| formula | space group | case | functional | remark | result |
|---|---|---|---|---|---|
| shorted capacitor of tetragonal (P4mm) PbZr0.5Ti0.5O3 (001) between Ru(0001) electrodes | - | 11 cation planes thick, ending in PbO, ordered alloy, hcp Ru strained to fit the film, single domain, planes counted from the interface that the polarization points away from | r2SCAN+rVV10 | not checked against measurements; an interface reacted | layer-resolved out-of-plane cation–anion polar shift (cation layer 1) 0.93 Å; layer-resolved out-of-plane cation–anion polar shift (cation layer 2) 0.42 Å; layer-resolved out-of-plane cation–anion polar shift (cation layer 3) 0.53 Å; layer-resolved out-of-plane cation–anion polar shift (cation layer 4) 0.40 Å; layer-resolved out-of-plane cation–anion polar shift (cation layer 5) 0.54 Å; layer-resolved out-of-plane cation–anion polar shift (cation layer 6) 0.39 Å |
| Ni occupying the Al sublattice at the Σ9 (221)[1-10] symmetric tilt boundary of CsCl-structured RuAl | - | GB solute coverage = 1.25 atoms nm⁻² | DFT-r2SCAN | - | min. Ni-Ru interatomic distance, d_min 2.34 Å; min. Ni-Al interatomic distance, d_min 2.68 Å; net atomic charge of the Ni solute from Bader analysis -0.35 e; expansion normal to the boundary relative to the clean boundary -0.02 Å |
| a-GaZnO (Ga:Zn = 5:1) | - | Ga atom (bonded to 5 O; 3.30 Å from the defect) at an O vacancy holding one H (charge +1; as H on metal; the missing O was bonded to 3 Ga; nearest metals Ga at 1.7 Å, Ga at 2.3 Å, Ga at 2.5 Å, Ga at 2.9 Å and Ga at 3.3 Å) | LAK on r2SCAN geometries | such values missed their lab check; a learned potential made the glass | nuclear quadrupole coupling constant C_Q of ⁷¹Ga 20.3 MHz |
| TaN | P-6m2, No. 187 | free-standing 1.3 nm thick (0001) film, 9 atomic planes, Ta termination on each side, ordered Cl adsorption on the top surface at 6.7 atoms nm⁻², [1-100] transport at 300 K | DFT-r2SCAN | not checked against measurements; a slightly lower magnetic state may exist; the adsorbed atoms are so close that they probably repel and overlap | ballistic Landauer conductance per width 4.76 G₀/nm; Sharvin conductance per unit cross section G_Sh/A 0.284 ×10¹⁵ S/m²; ballistic conductance per unit area relative to bulk 7.93; ratio of electrical conductivity to that of the bulk for a common constant relaxation time 6.46 |
| anatase (TiO2) | - | nickel dopant on a titanium site, total spin moment of 2 μB in the +2 charge state and 1 μB in the +1 charge state | DD-r2SCAN | the same atoms are lower as another defect; from an extrapolated curve; such values missed their lab check | ΔE_rel at q = +2, initial geometry q = +1 1.17 eV; Huang–Rhys factor for lattice relaxation after the charge-state change +1 → +2, evaluated in charge state +2 29 |
| β-SiC | - | fluorine dopant on a carbon site, net charge: +2, unpaired electrons: 1 | r2SCAN + T-matrix | not checked against measurements; the defect's scattering is probably a little low; a charged defect's resonance can depend on the cell's size; leaves out scattering by the defect's spin or reorientation; rough, as an atom is too loosely held to be harmonic | lowest resonant phonon-scattering frequency, sharp or broad, from the scattering phase shifts 2.6 THz |
| amorphous Al2O3 with 7.2 OH groups/nm² | - | N atom (bonded to 2 C and W, and to Al of the surface) of intact adsorbed W(NtBu)2(NMe2)2, θ = 0.45 nm⁻² | HSE06 ΔSCF on r2SCAN+rVV10 geometries | not checked against measurements; one small patch, and a learned potential made the glass; the surface is metastable, as it has a lower form; at best metastable, as a reacted form is lower | shift in N 1s binding energy relative to N bonded to 2 C and W in gaseous BTBMW 0.28 eV |
| α-cristobalite SiO2(101) surface with 4.9 single silanol groups per nm² | - | N atom (in C8H17FeN2; bonded to 2 C and Fe; accepting an H bond from O; one of 2 alike) of the adsorbed product of the step O-H* + Fe(iPr-amd)2 → O-Fe(iPr-amd)* + HiPr-amd (iPr-amd = N,N'-diisopropylacetamidinato), θ = 0.61 nm⁻² | r2SCAN+rVV10 | the product may have lower forms | N-C bond length (min) 1.34 Å; maximum bond distance r_max(N–C) 1.47 Å; N-Fe bond distance 2.13 Å; H···A contact length of the accepted hydrogen bond (D = O) 1.79 Å; height along the surface normal, measured from the adsorbate-free slab's topmost heavy atom 1.5 Å |
| amorphous In-Ga-Zn-O (In:Ga:Zn = 1:2:1) | - | In atom (bonded to 5 O at 2.09 to 2.19 Å), pristine structure from quench run 8 | DFT-r2SCAN | such values missed their lab check, which had only other elements; a learned potential made the glass | C_Q (e²qQ/h) of ¹¹⁵In 248 MHz; quadrupolar asymmetry parameter η_Q 0.78 |
| amorphous In-Ga-Zn-O (In:Ga:Zn = 3:1:1) | - | O atom (bonded to 3 In and 1 Zn at 1.96 to 2.18 Å), pristine structure from quench run 7 | DFT-r2SCAN | such values missed their lab check; a learned potential made the glass | nuclear quadrupole coupling constant C_Q of ¹⁷O 1.44 MHz; quadrupolar asymmetry parameter η_Q 0.88 |
| gaseous Ni(C12H28NP2SeTe)2 (C12H28NP2SeTe has SMILES CC(C)P(=[Se])(N=P([Te-])(C(C)C)C(C)C)C(C)C) | - | from the crystal structure (P-1, Z = 1, primitive cell) | rev-vdW-DF2 | - | harmonic wavenumber of the lowest-frequency vibrational mode 9 cm^-1 |
| Ga2O3 with an amorphous structure | - | Ga atom (with a share of the trapped electrons; neighbours O at 1.92, 1.97 and 2.11 Å; nearest metal Ga at 2.85 Å; 3.16 Å from the defect) at interstitial H (charge -1; as a hydroxyl; nearest metals Ga at 2.5 Å, Ga at 2.5 Å, Ga at 2.7 Å, Ga at 3.2 Å and Ga at 3.2 Å) | DFT-r2SCAN | such values missed their lab check; a learned potential made the glass; metals trap two of the electrons | nuclear quadrupole coupling constant C_Q of ⁷¹Ga -32.7 MHz; quadrupolar asymmetry parameter η_Q 0.60 |
| initially bare amorphous InGaZnO4, then modified (added HCl: 7.7 per nm²) | - | recoil ejection of GaCl from the surface, kick along the outward normal to the group GaCl as a whole with ligands that it shared with its neighbours, which has 3 Ga-O, 1 Ga-Cl and 1 Cl-Zn bonds to the surface and whose Ga lies 4.11 Å below the highest atom, 1.16 nm² cell at 0 K | PBEsol on r2SCAN geometries | not checked against measurements; a learned potential made the glass | energy required to fully detach neutral GaCl without re-optimisation of either fragment 8.61 eV |
| bare (111)-oriented aluminum surface | - | F atom (in F5W; bonded to W; F-W 1.88 Å) of the adsorbed product of the step WF6 → WF5* + F*, θ = 0.91 nm⁻² | RPBE ΔSCF on r2SCAN+rVV10 geometries | not checked against measurements; the product may have lower forms | ΔBE(F 1s) vs. F bonded to W in WF6(g) (adsorbate-free surface work function Φ added) -5.30 eV |
| elementary step AlI2(ads) + CuCl(ads) → AlClI2(ads) + Cu(ads) on θ-CuAl2(101) (Al/Cu termination) | - | - | rev-vdW-DF2 | the saddle is only one stage's, and another may be higher; DFT didn't follow the whole path | d_TS(Cu-Cl), breaking bond 2.43 Å; Al-Cl bond length in the transition state (forming bond) 2.80 Å; ν_imag of the transition state (magnitude, slab frozen) 53 cm^-1; total net Bader charge of the adsorbed species in the TS geometry -1.05 e; ZPE(TS) − ZPE(reactant state) -0.01 eV |
| Si-Si bond breaking in SiF2-Si by H2O with NH3 assistance, edge site, ten-atom Si cage with H termination, (100)-face cluster model, aqueous | - | 1 M etchant, 3 more waters treated explicitly, associative channel | ωB97M-V/C-PCM//B3LYP-D4 | this method missed its lab check | Gibbs free energy of intermediate 3 (bond cleaved, new group on the central atom) relative to the separated reactants at 25 °C 2.2 kJ/mol; Gibbs free energy change at 25 °C from the separated reactants to transition state 4 (H-transfer step) 8.8 kJ/mol; relative free energy of the product complex (PC) at 25 °C, with the sum of the isolated reactants set to zero -83.7 kJ/mol |
| Ir(111) with no preadsorbed species | - | band of the rock of CH3 bonded to C (mixed with the bend of CH bonded to two C and Ru; 2 modes per cell) at the reacting site after the step Ru(EtCp)2 → C14H17Ru* + H* (Ru(EtCp)2 dissociates at a C-H bond of an ethyl's CH3), 1.0 nm² per periodic cell | rev-vdW-DF2 | not checked against measurements; the product may have lower forms | infrared band strength per cell for out-of-plane polarisation 0.3 km/mol |
| atomic I adsorbed on Ru(0001) precovered with 2.9 PF3 per nm² | - | 1.02 nm² cell | r2SCAN+rVV10//rev-vdW-DF2 | the same calculation in rev-vdW-DF2 missed its lab check on clean surfaces | adsorption energy E_ads (negative = bound) -3.88 eV; ΔE_ads relative to the clean surface (positive = weaker adsorption) 0.03 eV |
| a shorted capacitor of polar (Pca21) Hf0.5Zr0.5O2 (111) between Pt(111) electrodes | - | 6 cation planes thick, ordered alloy, fcc Pt strained to fit the film, abrupt single-domain model, polarization counted from cubic fluorite, with Nb in place of all the outermost cations and 1/2 O added for each outermost cation at its top interface, polarized away from the top interface | LDA on r2SCAN+rVV10 geometries | the same calculation in HSE06 missed its lab check; an electrode reconstructed | electron barrier height for polarization directed away from the interface 1.68 eV; Φ_n (P pointing toward the interface) 2.06 eV; hole injection barrier at the electrode from which the polarization points away 2.26 eV; hole Schottky barrier height with polarization pointing toward the interface 1.87 eV |
| cleavage of the Ge–O bond by aqueous OH⁻ in the Ge(OGeH3)(OH)2-OGeH3 cluster model of GeO2 | - | 1 M etchant, 3 more waters treated explicitly, associative channel | r2SCAN-D4/SMD//B3LYP-D4 | this method missed its lab check; the change with temperature is unreliable | decadic logarithm of the Eyring–Polanyi rate per bond in s⁻¹ at 80 °C with etchant at 1 mol dm⁻³ 8.0 |
| amorphous In-Ga-Zn oxide (In:Ga:Zn = 2:3:1) | - | O atom (bonded to 2 In and 1 Ga; to 1 In and 2 Ga without the defect; 3.99 Å from the defect) at an O vacancy (charge +2; the missing O was bonded to 2 In, 1 Ga and 1 Zn; nearest metals In at 2.1 Å, Ga at 2.2 Å, In at 2.3 Å, Zn at 2.6 Å and In at 3.2 Å) | HSE06 on r2SCAN geometries | such values missed their lab check; a learned potential made the glass | nuclear quadrupole coupling constant C_Q of ¹⁷O 6.46 MHz |
| the reaction Al(CH3)3* + NiCl2* → Al(CH3)3Cl* + NiCl* on Al-terminated Ni2Al3(10-11) | - | - | harmonic transition-state theory on optB88-vdW//rev-vdW-DF2 | the same calculation in rev-vdW-DF2 missed its lab check on barriers; further bonds break past the saddle | log10 of the forward rate constant in s⁻¹ at 200 °C, per site at unit coverages 5.2; log10 of the forward rate constant in s⁻¹ at 300 °C, per site at unit coverages 6.4; log10 of the forward rate constant in s⁻¹ at 400 °C, per site at unit coverages 7.2; log10(k_rev/s⁻¹) at 300 °C, per site at unit coverages 6.5 |
| hexagonal La2O3 | P-3m1 | Si on La's site next to a vacancy of O, charge +2, spin 1/2, on the O site with 6 La at a mean 2.73 Å, about Cs symmetry, nucleus: La with 6 O at 2.32 to 2.70 Å, 4.14 Å from the atom with the most spin, mean of 2 alike | DD-PBE0 on HSE06 geometries | - | Voronoi spin population of the atom 0.099 electrons |
| argutite (GeO2) | - | boron dopant on an oxygen site | DFT-r2SCAN | - | Bader charge of the B atom in charge state +3 2.42 e |
| crystalline BP (F-43m) containing 3.12 Te_P impurities per hundred P sites (1.3×10²¹ cm⁻³) | - | periodic neutral impurities, r2SCAN lattice of the undoped host, spin-orbit coupling neglected | TASK on r2SCAN geometries | not checked against measurements | E_F − E_C (rigid-band approximation, undoped host at the same electron concentration) 0.318 eV; rigid-band density of states at the Fermi level of the undoped host at the same electron concentration 6.4e+21 per eV per cm³ |
| inward transport of boron atoms at the (110)-oriented niobium surface | - | 1.6 B nm⁻², initial state: lowest-energy site ≤ 2.15 Å deep, final state: lowest-energy site 2.15–4.3 Å deep | RPBE on rescaled rev-vdW-DF2 geometries | not checked against measurements | overall energy barrier without zero-point correction 1.35 eV |
| the reaction SiI* → I* + Si* on Co/Si-terminated CoSi2(110) | - | - | RPBE//rev-vdW-DF2 | - | activation energy (E_a) relative to the adsorbed reactant state 0.72 eV |
| amorphous In2O3 | - | O atom (bonded to 4 In; 2.62 Å from the defect) at an O vacancy holding one H (charge +1; as H on metal; the missing O was bonded to 4 In; nearest metals In at 2.1 Å, In at 2.1 Å, In at 2.4 Å, In at 2.5 Å and In at 3.5 Å) | HSE06 on r2SCAN geometries | such values missed their lab check; a learned potential made the glass; the sign means little, as η is near 1 | nuclear quadrupole coupling constant C_Q of ¹⁷O -1.91 MHz |
| splitting of the silicon model compound SiH(SiH3)2-SiH3 at the Si-Si bond by HF in water | - | no further explicit solvent waters, etchant at 1 M, direct pathway, no adduct | r2SCAN-D4/SMD//B3LYP-D4 | this method missed its lab check; the change with temperature is unreliable | decadic logarithm of the Eyring–Polanyi rate per bond in s⁻¹ at 80 °C with etchant at 1 mol dm⁻³ -14.1 |
| LaCl3(10-10) | - | reaction LaI2* + Cl* → La vacancy + LaClI2(g) at a top La atom (originally bonded to 8 Cl), 1.96 nm² slab cell | rev-vdW-DF2//r2SCAN+rVV10 | not checked against measurements | etch product desorption energy 4.65 eV |
| bare Ni(111) facet | - | reaction MoCl5 → MoCl4* + Cl* (dissociative adsorption), in-plane supercell area 0.83 nm² | rev-vdW-DF2//r2SCAN+rVV10 | r2SCAN+rVV10 missed its lab check on barriers | activation barrier from the adsorbed state 0.12 eV; saddle-point energy relative to the separated reactants -3.62 eV; reverse barrier 0.19 eV |
| amorphous In-Ga-Zn-O (In:Ga:Zn = 1:4:1) | - | Ga atom (bonded to 4 O; 3.82 Å from the defect) at interstitial H (charge -1; as a hydroxyl; nearest metals Ga at 2.3 Å, Zn at 2.6 Å, Ga at 2.6 Å, In at 2.8 Å and Zn at 2.9 Å) | HSE06 on r2SCAN geometries | such values missed their lab check; a learned potential made the glass; metals trap two of the electrons, and in HSE06 such forms are almost never as stable as charge +1; includes a lasting rearrangement of the glass | nuclear quadrupole coupling constant C_Q of ⁷¹Ga -17.9 MHz |